First-principles data

According to TASK, Ge on Si's site near the interface of pseudomorphic Si0.75Ge0.25 on Si(001) (depth 2.0 Å in Si (interface 1), site coordinated by 4 Si) (remark: one site in one model; shallow levels aren't counted) has a charge state stable throughout the band gap of Si0.75Ge0.25 of 0.00 e.
According to HISS, a Si dangling bond (backed by two O and one Si) with Al in place of the Si near the interface of SiO2 on Si0.75Ge0.25(110) strained to Si (d_int = 1.4 Å (in a-SiO2, from interface #1)) (remark: one site in one model; shallow levels aren't counted) has a charge state stable throughout the band gap of Si0.75Ge0.25 of 0.00 e.